{"compound": "Ta-Ti-V-Fe compound Ta4Ti3VFe4", "space_group": "P2/m, no. 10", "method": "r²SCAN", "remark": "doubtful", "cell volume per atom [Å³ per atom]": 14.8}
{"compound": "Sb3AsS6", "system": "neutral missing arsenic atom in a sheet, pure-element reservoirs, 40-atom supercell", "method": "PET-OMat-S (machine-learned potential)", "E_f [eV]": 1.72}
{"compound": "rubidium manganese vanadium chloride (RbMnVCl6)", "space_group": "P312, no. 149", "system": "(11-20) facet, slab thickness = 12.6 Å", "method": "r2SCAN+rVV10", "largest on-site spin moment [Bohr magnetons]": 4.549}
{"compound": "Ti-Mo-Mn compound TiMo2Mn", "space_group": "F-43m, no. 216", "system": "manganese-site iron, 1 in every 8 substituted", "method": "PBEsol", "ΔE_sub [eV]": 0.01}
{"compound": "In2VO5", "space_group": "Cmcm", "system": "(001) surface, 5.1 Å film", "method": "r²SCAN", "mean density of states in a window of roughly ±0.2 eV centred on EF [states/eV per atom]": 0.230, "electron spin polarization in an energy window around EF [%]": 61.20, "largest on-site spin moment [Bohr magnetons]": 0.610}
{"compound": "(100) CdHgSSe surface", "space_group": "Pmn2_1, no. 31", "system": "slab thickness = 8.5 Å", "method": "HISS", "theoretical direct band gap [eV]": 2.379}
{"compound": "Bi2Te2Se", "space_group": "P21/m", "system": "(001) surface, 11.9 Å film", "method": "HSE06", "theoretical energy gap [eV]": 0.65, "experiment": "bulk Bi2Te2Se (R-3m): band gap = 0.3 eV"}
{"compound": "Ta-Rh-Zn compound TaRh2Zn", "space_group": "I4/mmm, no. 139", "system": "zinc-site gallium, 1 in every 8 substituted", "method": "r²SCAN", "cell parameter a [angstrom]": 4.076, "c lattice constant [angstrom]": 6.991, "mean dopant–neighbour distance over the 12 closest atoms [angstrom]": 2.754, "volumetric strain based on volume per atom [%]": 0.110}
{"compound": "iron nitride (Fe3N2)", "space_group": "Pnma, no. 62", "method": "SevenNet-l3i5 (machine-learned potential)", "incompressibility [GPa]": 190}
{"compound": "Sc-Zr-Zn compound ScZrZn2", "system": "film with its surfaces parallel to the (010) planes, slab thickness ca. 14 Å, Miller indices {110} in the underlying cubic lattice, Lu substitution at the outermost Sc positions", "method": "optB88-vdW", "WF [eV]": 3.37}
{"compound": "indium aluminum gallium antimonide (In3AlGa2Sb6)", "space_group": "P31m, no. 157", "method": "PBEsol", "speed of sound (longitudinal, polycrystalline) [km s⁻¹]": 3.787, "shear sound speed (polycrystalline) [km s⁻¹]": 2.089, "Debye characteristic temperature from elastic data [K]": 219.0}
{"compound": "YFe2Ga2C", "space_group": "P4/mmm", "system": "Zr substituting for Y, 1 in 4", "method": "OFR2", "remark": "doubtful: it includes the strain energy of another functional's geometry", "ΔE_sub [eV]": 0.58}
{"compound": "(11-20) Sc2AsSe surface", "space_group": "R-3m, no. 166", "system": "slab thickness = 9.5 Å", "method": "r²SCAN", "mean density of states in a window of roughly ±0.2 eV centred on EF [states/eV per atom]": 0.487}
{"compound": "Nb-V-W compound NbVW", "space_group": "Imma, no. 74", "system": "neutral missing tungsten atom, calculated in a cell of 36 atoms", "method": "optB88-vdW", "mean density of states in a window of roughly ±0.4 eV centred on EF [states/eV per atom]": 0.817}
{"compound": "Sc7Cl12", "space_group": "R-3", "system": "Al substituting for Sc (6-fold site), 1 in 14", "method": "SCAN", "mean density of states in a window of roughly ±0.4 eV centred on EF [states/eV per atom]": 0.683}
{"compound": "Y-Sc-Cu compound YScCu2", "space_group": "P4/mmm, no. 123", "method": "PBEsol", "remark": "without LO-TO splitting", "highest-frequency Γ mode without LO–TO splitting [1/cm]": 217}
{"compound": "Sn-Pt-Al compound SnPt11Al4", "space_group": "P4/mmm, no. 123", "system": "middle pair", "method": "SOGGA", "remark": "doubtful: it includes the strain energy of another functional's geometry", "pair interaction energy E_int (negative values indicate attraction) [eV]": 0.586}
{"compound": "rubidium manganese phosphide (RbMnP)", "space_group": "P4/nmm, no. 129", "system": "neutral missing phosphorus atom, calculated in a cell of 24 atoms", "method": "HSEsol", "mean density of states in a window of roughly ±0.4 eV centred on EF [states/eV per atom]": 0.407, "electron spin polarization in an energy window around EF [%]": 20.91}
{"compound": "MgVO3", "space_group": "Cmcm", "method": "r2SCAN+rVV10", "largest on-site spin moment [Bohr magnetons]": 0.778}
{"compound": "TiSi3O8", "space_group": "C2", "system": "neutral Si vacancy (site 1 of 2), 24-atom cell", "method": "PBEsol", "net magnetic moment of the simulation cell (spin only) [Bohr magnetons]": 2, "largest on-site spin moment [Bohr magnetons]": 0.668}
{"compound": "Ti6NO", "space_group": "P-31c, no. 163", "system": "neutral boron interstitial defect, calculated in a cell of 64 atoms", "method": "r²SCAN", "mean density of states in a window of roughly ±0.4 eV centred on EF [states/eV per atom]": 0.617}
{"compound": "CuHgSI", "space_group": "Pna21", "method": "HSE06", "theoretical energy gap [eV]": 1.76}
{"compound": "LiPrO2", "space_group": "P21/c", "method": "PBEsol", "E_f [eV per atom]": -2.81}
{"compound": "Ga5Al3TeSe7", "space_group": "P3m1, no. 156", "system": "selenium-site antimony (site 4 of 7), Sb doping level: 14.3%", "method": "TASK", "theoretical E_gap (HOMO-LUMO) [eV]": 0.000}
{"compound": "cesium cadmium bismuth bromide (CsCdBiBr6)", "space_group": "P312, no. 149", "method": "r²SCAN", "E_f [eV per atom]": -1.32}
{"compound": "RbY2TlS4", "space_group": "P-6m2", "system": "(11-20) surface, 8.0 Å film", "method": "PBEsol", "theoretical direct band gap [eV]": 2.308}
{"compound": "CsMnVCl6", "space_group": "P312", "system": "neutral V interstitial, 27-atom cell", "method": "r²SCAN", "mean density of states in a window of roughly ±0.4 eV centred on EF [states/eV per atom]": 0.328, "electron spin polarization in an energy window around EF [%]": 100, "net magnetic moment of the simulation cell (spin only) [Bohr magnetons]": 26, "largest on-site spin moment [Bohr magnetons]": 4.536}
{"compound": "tin titanium oxide (Sn2TiO4)", "space_group": "P4_2/mbc, no. 135", "system": "tin-site tantalum, 1 in every 8 substituted", "method": "PBEsol+DMFT", "max. long-lived d moment (PM state) [Bohr magnetons]": 0.000, "maximum equal-time d-shell moment [Bohr magnetons]": 1.100}
{"compound": "La2Cu3Al", "space_group": "P63/mmc", "system": "neutral La-on-Al antisite, 36-atom cell, from the pure elements", "method": "HSE06", "remark": "doubtful: it includes the strain energy of another functional's geometry", "E_f [eV]": 3.23}
{"compound": "calcium tin nitride (Ca4Sn2N)", "space_group": "I4_1/amd, no. 141", "system": "nitrogen-site phosphorus, 1 in every 4 substituted", "method": "mBEEF", "mean density of states in a window of roughly ±0.4 eV centred on EF [states/eV per atom]": 0.450}
{"compound": "titanium tin oxide (Ti6Sn2O)", "space_group": "P-3m1, no. 164", "system": "neutral oxygen self-interstitial, pure-element reservoirs, 27-atom supercell", "method": "MACE-MPA-0 (machine-learned potential)", "E_f [eV]": -3.21}
{"compound": "Ge6SiC", "space_group": "R3m, no. 160", "system": "neutral missing germanium atom (site 1 of 6), pure-element reservoirs, 32-atom supercell", "method": "PET-MAD-S 1.6 (machine-learned potential)", "E_f [eV]": 2.22}